Simulation summary

Task: estimate the HSE06 ΔSCF on r²SCAN+rVV10 geometries result for a surface O atom (bonded to 2 Si, and to Hf of the adsorbate; 2.3 Å below the adsorbate-free surface's top heavy atom) beside intact adsorbed Hf(OMe)4 on amorphous SiO<sub>2</sub> surface with OH at an areal density of 4.1 nm⁻² (at a coverage of 0.69/nm²) (remark: its lab check passed, but had no case like this; one small patch, and a learned potential made the glass; the surface is metastable, as it has a lower form).
Answer: O 1s core-level binding energy (CLBE, from the surface's pre-adsorption vacuum level, aligned to one measured peak) 538.32 eV and XPS chemical shift of O 1s from the substrate component 0.15 eV

Q: What does r2SCAN meta-GGA give for a Ga atom (neighbours O at 1.80, 1.84 and 1.87 Å; H at 1.72 Å; nearest metal In at 3.15 Å; 1.72 Å from the defect) at an O vacancy holding one H (charge -1; as H on metal; the missing O was bonded to 2 In, 1 Ga and 1 Zn; nearest metals Zn at 1.9 Å, Ga at 2.0 Å, In at 2.6 Å, In at 2.8 Å and Ga at 3.2 Å) in low-density non-crystalline InGaZnO<sub>4</sub> (mass density 5.53 g/cm³) (remark: not checked against measurements; a learned potential made the glass; metals trap two of the electrons, and in HSE06 such forms are almost never as stable as charge +1; without the cell's charged background, about 0.2 eV higher per unit of positive charge; with the core hole its sign may differ)?
A: The initial-state gallium 1s core-electron binding energy minus its mean value in the film without defects is 0.51 eV and the initial-state chemical shift of the Ga 1s XPS binding energy from the same atom's defect-free value is 0.24 eV.

Q: What does r²SCAN+rVV10 give for Si(100)-(2×1) with one H on each dimer atom and adsorbed Mo(CO)6 (adsorbed as the whole molecule, 0.85 per square nanometre)?
A: The min. nonbonded d(Mo···H), Mo in adsorbate, H in surface is 3.54 angstrom.

Task: estimate the HSE06 hybrid DFT result for the C–C complex (C<sub>N</sub>–C<sub>Si</sub>) in beta-trisilicon tetranitride in P6<sub>3</sub>/m, no. 176 (charge 0, spin 1/2, on the N site with 3 Si at a mean 1.73 Å, about Cs symmetry, nucleus: N with 1 C at 1.53 Å and 2 Si at 1.77 Å, 2.51 Å from the atom with the most spin, mean of 2 alike) (remark: the sign means little, as η is near 1).
Answer: ¹⁴N nuclear quadrupole coupling constant -4.03 MHz and η 0.94

Q: What does scalar-relativistic r²SCAN give for a neutral Ti atom interacting with a neutral Cd atom in vacuum (lowest of the calculated electronic states)?
A: The ΔE from the lowest to the next-lowest electronic configuration found at R = 0.35 Å is 0.12 eV, the ΔE from the lowest to the next-lowest electronic configuration found at R = 0.4 Å is 0.17 eV, the ΔE from the lowest to the next-lowest electronic configuration found at R = 0.45 Å is 0.35 eV, the ΔE from the lowest to the next-lowest electronic configuration found at R = 0.5 Å is 0.62 eV, the ΔE from the lowest to the next-lowest electronic configuration found at R = 0.6 Å is 0.04 eV and the ΔE from the lowest to the next-lowest electronic configuration found at R = 1.2 Å is 0.68 eV.

Task: estimate the harmonic transition-state theory on RPBE//rev-vdW-DF2 result for Ti(HCl)NCl* formation from Ti(NH)Cl<sub>2</sub>* on N/Ti-terminated TiN(100).
Answer: log10 of the forward rate coefficient in s⁻¹ at 200 °C -15.6, log10 of the forward rate coefficient in s⁻¹ at 300 °C -10.5, log10 of the forward rate coefficient in s⁻¹ at 400 °C -6.9 and log₁₀ of the backward rate constant k<sub>b</sub> (s⁻¹) at 300 °C 12.0

Q: What does PBE0-D3(BJ)//ωB97X-D3(BJ) give for the gas-phase ion-pair formation e⁻ + BMe2Et → BMeEt⁺ + CH3⁻ + e⁻ (remark: not checked against measurements)?
A: The 0 K thermochemical threshold energy is 10.35 eV.

Task: estimate the r²SCAN+rVV10 result for a vacuum-separated HfO<sub>2</sub> (001) slab containing 8 cation planes and constructed from the nonpolar orthorhombic structure (space group Pbcn) (4.9 x 5.7 x 5.2 Å reference cell for hkl, uncovered surfaces) (remark: not checked against measurements).
Answer: ⟨d<sub>M</sub>–O⟩ for surface μ_2-O 1.96 angstrom, mean net Bader charge of surface O coordinated to 2 metal atoms -1.26 e, ⟨d<sub>M</sub>–O⟩ for surface μ_3-O 2.14 angstrom and mean net Bader charge of surface O coordinated to 3 metal atoms -1.36 e